First-principles data

1. α-quartz SiO2, interstitial fluorine adjacent to interstitial hydrogen, charge +1, spin 1/2, about C1 symmetry, nucleus: O with 2 Si at 1.62 Å, 2.86 Å from the atom with the most spin: HSE (remark: HSE06, which gave the structure, may spread the hole too far) ¹⁷O A-tensor eigenvalue of smallest magnitude -1.31 MHz, ¹⁷O principal hyperfine coupling constant (middle by magnitude) -1.45 MHz, largest-magnitude principal value of the ¹⁷O hyperfine tensor -9.24 MHz, core contribution to the ¹⁷O Fermi contact term 1.85 MHz